Calculated properties

Zn₆Cu₂Ag₂LuLa (Imm2) was studied in PBEsol, where its formation energy equals -0.25 eV/atom. Within MS-PBEl, Zn₂Ca₃P₄ (C2/m) (remark: doubtful: it includes the strain energy of another functional's geometry) is found to have a formation energy of -0.85 eV/atom. Within LAK, ZnAg₂Br₄ (I4̄) (remark: doubtful: it includes the strain energy of another functional's geometry) is found to have a formation energy of -0.95 eV/atom. MgB₂O₄ (Cccm) was studied in r2SCAN, where its formation energy equals -2.56 eV/atom.